DFT (r2SCAN) gives trigonal CaAg$_{2}$S$_{2}$ (11$\bar{2}$0) (space group P$\bar{3}$m1, no. 164) (t$_{film}$ = 10.3 Å) an electron affinity of 3.56 eV. DFT (r2SCAN) predicts that orthorhombic ordered Hg$_{0.4}$Zn$_{0.6}$S (010) (space group Imm2, no. 44) (t$_{film}$ = 9.9 Å) has an electron affinity of 4.17 eV. DFT-LDA predicts that a (010)-oriented film of YAlO$_{3}$ (ca. 11 Å thick, in the ordered crystal's own setting, outermost O sites occupied by S) has an electron affinity of 4.67 eV. DFT-LDA gives Zr substituting for Ti (ZrTi) in a sheet of TiCl$_{2}$ (1 in every 12 substituted) an electron affinity of 3.51 eV.